Simulation summary

DFT (r2SCAN) gives Si: silicon with 3 Si added, structure ebdbef an energy from the start of -1.36 eV.